BiZn2VO6 in P-1, V on Zn's site, site 2i at 0.28 0.39 0.67
functional: r2SCAN with HSE06 band edges
zero phonon line (electron capture at charge +3): 2.27 eV
relaxation energy (electron capture at charge +3): 0.78 eV
mean phonon energy (electron capture at charge +3): 72 meV
lower bound on the Huang Rhys factor (electron capture at charge +3): 10.7
classical barrier to nonradiative capture (electron capture at charge +3): 0.72 eV
emission peak if radiative (electron capture at charge +3): 1.49 eV

ZnSe, Ru_Zn defect
functional: HSE
zero phonon line (electron capture at charge +1): 1.41 eV
relaxation energy (electron capture at charge +1): 0.36 eV
mean phonon energy (electron capture at charge +1): 23 meV
lower bound on the Huang Rhys factor (electron capture at charge +1): 16.0
classical barrier to nonradiative capture (electron capture at charge +1): 0.77 eV
emission peak if radiative (electron capture at charge +1): 1.05 eV